Computed values

1. Li-Ag-Cd compound LiAg2Cd (Fm-3m, No. 225), (110)-oriented surface, 4.7 Å film: PBE (remark: doubtful) density of states N(E) averaged over approximately EF ± 0.2 eV 0.384 states/eV per atom
2. tantalum vanadium hydride TaVH (Fdd2, No. 43), (010)-oriented surface, 9.1 Å film: PBE density of states N(E) averaged over approximately EF ± 0.2 eV 0.687 states/eV per atom
3. LaAlO3 (Imma), Ce substituting for La, 12.5% Ce: PBE (remark: doubtful: the run may have ended in a false, metastable or unconverged electronic or spin state) largest local spin magnetic moment μ_spin 1.008 μ_B
4. rubidium potassium tantalum oxide Rb2KTaO8 (I-42m, No. 121), neutral Va_Rb, 24-atom cell, from the pure elements: PBEsol E_form 3.98 eV
5. bromellite (beryllium monoxide), (11-20)-oriented surface, 10.8 Å film: HSE06@PBE electron affinity (EA) 1.02 eV [experiment: BeO (P63mc): electron affinity = 1.5 eV]
6. GaAsP2 (Cm): PET-OMat-S+D3(BJ) (machine-learned potential) lowest zone-center optical phonon frequency (negative if imaginary) 70.01 cm⁻¹
7. Ta3NbP4 (C2): PBEsol energy of mixing ΔE_mix (reference states: NbP and TaP, both in space group I41md) -1.293 meV/atom
8. cubic trisilicon tetranitride, B_Si (4-fold site), 1 in 12: PBE+D3(BJ) (remark: doubtful: it includes the strain energy of another functional's geometry) substitution energy 3.52 eV
9. Pt-Ni-Cu-Al compound PtNiCuAl3 (P4mm, No. 99), (110)-oriented surface, 8.4 Å film: r2SCAN surface energy σ 1.24 J m⁻²
10. ordered In0.5Ga0.5P0.5As0.5 (P3m1, No. 156), neutral In_Ga (next to 1 As and 3 P), 32-atom cell, from the pure elements: r2SCAN+rVV10 (remark: doubtful: it includes the strain energy of another functional's geometry) E_form 0.04 eV
11. cotunnite-type barium dihydride, (001)-oriented surface, 7.8 Å film: PBE (remark: doubtful: it includes the strain energy of another functional's geometry) surface energy σ 0.44 J m⁻²
12. Ba2ZrTiO6 (Fm-3m), neutral Zr vacancy, 40-atom cell, from the pure elements: r2SCAN E_form 16.56 eV
13. cubic tripotassium antimonide (Fm-3m, No. 225), (110)-oriented surface, 5.9 Å film: PBE ionization potential (IP) 2.23 eV [experiment: K3Sb (phase not stated): ionisation energy = 2.6 eV (film, photoelectric threshold energy, photoemission threshold)]
14. BeBr2 (Ibam): r2SCAN+rVV10 (remark: doubtful: it includes the strain energy of another functional's geometry) formation energy per atom -1.34 eV per atom [experiment: formation enthalpy = -84.5 kcal/mol, or -1.22 eV/atom (298 K)]
15. ScAlN2 (Pna21), (010) surface, 10.3 Å film: PET-OMat-S (machine-learned potential) surface energy σ 1.67 J m⁻²
16. germanium (Ge), As_Ge, 6.25% As: rev-vdW-DF2 density of states N(E) averaged over approximately EF ± 0.4 eV 0.191 states/eV per atom
17. tin platinum sulfide SnPtS4 (C2/m, No. 12), ultrathin sheet, 2 layers: vdW-DF electron affinity (EA) 5.29 eV
18. VSnS4 (P2/m): PBE+D3(BJ) mean atomic volume 19.5 Å3/atom
19. calcium indium aluminum oxide CaInAlO4 (R3m, No. 160): MACE-MPA-0 (machine-learned potential) (remark: without LO-TO splitting) highest optical phonon frequency at Γ 682 cm⁻¹
20. niobium(II) sulfide (NbS) (P-6m2, No. 187), (11-20)-oriented surface, 8.2 Å film: r2SCAN density of states N(E) averaged over approximately EF ± 0.2 eV 0.783 states/eV per atom
21. ordered Ge1.5Si1.5N4 (Imm2, No. 44), Sb_Ge (6-fold site), 1 in 6: r2SCAN (remark: doubtful: two programs disagree under PBEsol) substitution energy 4.00 eV
22. zinc silver antimonide ZnAg5Sb2 (Cm, No. 8), middle pair: PBEsol (remark: doubtful) energy of the pair relative to the two isolated defects -0.029 eV
23. titanium vanadium germanide TiVGe4 (F222, No. 22), (110)-oriented surface, 4.3 Å film: LDA density of states N(E) averaged over approximately EF ± 0.2 eV 0.537 states/eV per atom
24. scandium indium aluminum nitride ScInAlN3 (P3m1, No. 156), Zr_In, 1 in 4: LDA cell length a 3.085 Å, lattice parameter c 7.594 Å, average distance from the dopant site to its 6 nearest neighbors 2.229 Å, change in average atomic volume -0.353 %